DFT results

| Formula | Symmetry | System | Theory | Remark | Ballistic conductance per unit width at E − E_F = -0.2 eV [G₀/nm] | Ballistic conductance per unit width at E − E_F = -0.1 eV [G₀/nm] | Ballistic conductance per unit width at E − E_F = +0.1 eV [G₀/nm] | Ballistic conductance per unit width at E − E_F = +0.2 eV [G₀/nm] |
|---|---|---|---|---|---|---|---|---|
| RuAl | Pm-3m | free-standing 0.42 nm thick (110) film, 2 atomic layers, 300 K, current along [001] | PBEsol on rescaled r2SCAN geometries | not checked against measurements | 5.90 | 5.70 | 4.52 | 4.32 |